| Compound | Space group | System | Theory | Remark | Result |
|---|---|---|---|---|---|
| CdPb4STe4 | No. 160 | - | DFT (PBEsol) | - | computed Eg (direct) 0.567 eV |
| Al2Ni3AuTi2 | No. 115 | - | MACE-MPA-0 (machine-learned potential) | - | ΔHf -0.6 eV per atom |
| Hg2Pb3Se5 | No. 160 | - | HSE12 | - | computed E_gap 1.2 eV |
| Ir4YSr | No. 216 | - | DFT (PBEsol) | without LO-TO splitting | highest phonon wavenumber at q = 0 (without LO–TO splitting) 211 cm^-1 |
| LiK3S2 | P-4m2 | - | DFT (PBEsol) | - | reciprocal of the direction-averaged inverse hole effective mass 2.934 m0 |
| Bi2Sr3Se6 | No. 166 | under uniaxial strain of -0.5% in the [1-100] direction | MACE-MPA-0+D3(BJ) (machine-learned potential) | - | strain energy 0.127 meV/atom; uniaxial stress (+ tensile, − compressive) -0.280 GPa |
| Ni2CoFe | No. 123 | (001) in-plane biaxial strain of -1% | r2SCAN meta-GGA | - | V/N 11 Å^3/atom |
| α′-InAg3 | - | shear strain of +3.6% between the [110] and [001] directions | DFT-LDA | - | D(E) averaged from about 0.2 eV below to about 0.2 eV above EF 0.308 states/eV per atom; mean Fermi velocity ⟨vF⟩ 11.87 10⁵ m/s; shear stress component 1.189 GPa |